Relaxed structures from a DFT study of these cases:
- cleavage on the (100) plane of ZnTe (F-43m)
- the (100) surface of ZnTe (F-43m)

They can include metastable forms, forms that only their symmetry keeps from distorting, and reference structures, such as a clean host or a free molecule. Many lattices were held, and may come from another functional. Learned potentials proposed many of the starting structures, and made any amorphous part.

A slab (6 Te and 6 Zn atoms), relaxed in r2SCAN with the first 4 atoms held:
12
Lattice="4.3247 0 0 0 4.3247 0 0 0 29.3" pbc="T T F"
Te 2.162 0 12.366
Zn 2.162 2.162 13.895
Te 0 2.162 15.424
Zn 0 0 16.953
Te 2.162 0 6.247
Zn 2.162 2.162 7.711
Te 0 2.162 9.317
Zn 0 0 10.795
Te 2.162 0 18.519
Zn 2.162 2.162 20.016
Te 0 2.162 21.614
Zn 0 0 23.142

A slab (6 Te and 6 Zn atoms, net moment 0.9 μB), relaxed in r2SCAN with the first 4 atoms held:
12
Lattice="4.3247 0 0 0 4.3247 0 0 0 29.3" pbc="T T F"
Te 2.162 0 12.366
Zn 2.162 2.162 13.895
Te 0 2.162 15.424
Zn 0 0 16.953
Te 2.162 0 6.244
Zn 2.162 2.162 7.712
Te 0 2.162 9.315
Zn 0 0 10.799
Te 2.162 0 18.512
Zn 2.162 2.162 20.004
Te 0 2.162 21.582
Zn 0 0 23.126

A slab (6 Te and 6 Zn atoms), relaxed in r2SCAN with the first 4 atoms held:
12
Lattice="4.3247 0 0 0 4.3247 0 0 0 29.3" pbc="T T F"
Te 2.162 0 12.366
Zn 2.162 2.162 13.895
Te 0 2.162 15.424
Zn 0 0 16.953
Te 2.164 0.014 6.236
Zn 2.166 2.176 7.703
Te 0.003 2.171 9.311
Zn 0 0.009 10.788
Te 2.162 0.001 18.523
Zn 2.215 2.161 20.091
Te 4.29 2.138 21.845
Zn 1.739 4.306 21.785

A slab (12 Te and 12 Zn atoms), relaxed in r2SCAN with the first 8 atoms held:
24
Lattice="4.3247 -4.3247 0 4.3247 4.3247 0 0 0 29.3" pbc="T T F"
Te 2.162 0 12.366
Te 6.487 0 12.366
Zn 2.162 -2.162 13.895
Zn 2.162 2.162 13.895
Te 4.325 -2.162 15.424
Te 4.325 2.162 15.424
Zn 0 0 16.953
Zn 4.325 0 16.953
Te 2.161 0.007 6.225
Te 6.486 0.007 6.225
Zn 2.163 -2.155 7.693
Zn 6.488 -2.155 7.693
Te 4.326 -2.159 9.305
Te 4.326 2.166 9.305
Zn 4.325 -4.321 10.785
Zn 4.325 0.003 10.785
Te 2.16 0.011 18.524
Te 6.485 0.011 18.524
Zn 2.215 -2.15 20.095
Zn 2.215 2.175 20.095
Te 4.278 -2.172 21.85
Zn 1.703 -0.002 21.778
Zn 6.028 -0.002 21.778
Te 4.278 2.152 21.85

A slab (12 Te and 12 Zn atoms), relaxed in r2SCAN with the first 8 atoms held:
24
Lattice="4.3247 0 0 0 8.6493 0 0 0 29.3" pbc="T T F"
Te 2.162 0 12.366
Te 2.162 4.325 12.366
Zn 2.162 2.162 13.895
Zn 2.162 6.487 13.895
Te 0 2.162 15.424
Te 0 6.487 15.424
Zn 0 0 16.953
Zn 0 4.325 16.953
Te 2.164 0 6.235
Te 2.164 4.325 6.235
Zn 2.162 2.163 7.702
Zn 2.162 6.488 7.702
Te 4.324 2.161 9.311
Te 4.324 6.486 9.311
Zn 0 4.323 10.786
Zn 0 8.648 10.786
Te 2.161 0.001 18.527
Te 2.161 4.325 18.527
Zn 2.213 2.162 20.098
Zn 2.213 6.487 20.098
Zn 1.699 4.304 21.78
Zn 1.699 8.629 21.78
Te 4.277 2.134 21.854
Te 4.277 6.458 21.854

A slab (12 Te and 12 Zn atoms), relaxed in r2SCAN with the first 6 atoms held:
24
Lattice="4.3247 0 0 0 8.6493 0 0 0 30.8" pbc="T T F"
Te 0 2.162 13.895
Te 0 6.487 13.895
Zn 0 0 15.424
Zn 0 4.325 15.424
Te 2.162 0 16.953
Te 2.162 4.325 16.953
Te 4.212 2.201 7.592
Te 0.091 6.472 7.637
Zn 2.062 1.439 8.757
Zn 2.282 7.211 8.833
Zn 0.003 4.323 9.172
Te 2.172 4.318 10.804
Te 1.48 0.007 10.927
Zn 2.195 2.152 12.359
Zn 2.178 6.476 12.357
Zn 2.165 2.162 18.505
Zn 2.165 6.487 18.462
Te 0.003 6.487 19.959
Te 0.003 2.162 20.061
Zn 0.01 4.39 21.565
Zn 0.01 8.584 21.565
Zn 2.175 2.162 23.21
Te 2.173 4.6 23.157
Te 2.173 8.373 23.158

A slab (12 Te and 12 Zn atoms), relaxed in r2SCAN with the first 8 atoms held:
24
Lattice="0 4.3247 0 -8.6493 0 0 0 0 29.3" pbc="T T F"
Te -6.487 0 12.366
Te -2.162 0 12.366
Zn -6.487 2.162 13.895
Zn -2.162 2.162 13.895
Te -4.325 2.162 15.424
Te 0 2.162 15.424
Zn -4.325 0 16.953
Zn 0 0 16.953
Te -6.486 0 6.235
Te -2.161 0 6.235
Zn -6.488 2.163 7.702
Zn -2.163 2.163 7.702
Te -4.325 2.161 9.311
Te -0.001 2.161 9.311
Zn -4.325 4.323 10.786
Zn 0 4.323 10.786
Te -6.489 0.001 18.527
Te -2.164 0.001 18.527
Zn -6.437 2.162 20.098
Zn -2.112 2.162 20.098
Zn -6.95 4.304 21.78
Zn -2.625 4.304 21.78
Te -4.373 2.134 21.854
Te -0.048 2.134 21.854

A slab (12 Te and 12 Zn atoms), relaxed in r2SCAN with the first 8 atoms held:
24
Lattice="0 4.3247 0 -8.6493 0 0 0 0 29.3" pbc="T T F"
Te -6.487 0 12.366
Te -2.162 0 12.366
Zn -6.487 2.162 13.895
Zn -2.162 2.162 13.895
Te -4.325 2.162 15.424
Te 0 2.162 15.424
Zn -4.325 0 16.953
Zn 0 0 16.953
Te -5.736 0 6.247
Te -2.921 0 6.248
Zn -6.261 2.162 7.774
Zn -2.392 2.162 7.772
Te -0.002 2.162 9.061
Te -4.326 2.162 9.521
Zn 0 0 10.718
Zn -4.325 0 10.942
Te -6.486 0 18.501
Te -2.163 0 18.459
Zn -2.161 2.162 19.962
Zn -6.483 2.162 20.064
Te -4.237 2.162 21.581
Te -0.084 2.162 21.577
Zn -7.65 0 22.622
Zn -5.325 0 22.624

A slab (12 Te and 12 Zn atoms), relaxed in r2SCAN with the first 6 atoms held:
24
Lattice="4.3247 -4.3247 0 4.3247 4.3247 0 0 0 30.8" pbc="T T F"
Te 4.324 -2.162 13.895
Te 4.324 2.163 13.895
Zn 0 0 15.424
Zn 4.324 0 15.424
Te 2.162 0 16.953
Te 6.487 0 16.953
Zn 2.167 2.163 7.582
Te 4.056 -2.162 7.699
Te 4.602 2.163 7.699
Zn 0.003 0 9.289
Zn 4.328 0 9.289
Te 2.165 0.017 10.839
Te 6.49 -0.017 10.839
Zn 2.162 -2.162 12.357
Zn 2.162 2.163 12.375
Zn 6.484 -2.162 18.493
Zn 6.485 2.163 18.471
Te 4.304 -2.162 20.009
Te 4.34 2.163 20.008
Zn 4.32 0 21.558
Zn 8.644 0 21.558
Te 6.482 -0.273 23.148
Te 2.157 0.273 23.148
Zn 6.481 2.163 23.264
